Simulation summary

compound; space group; method; density of states within about 0.2 eV of the Fermi level [states/eV per atom]
Pt4SiGe3; Pm; LDA; 0.255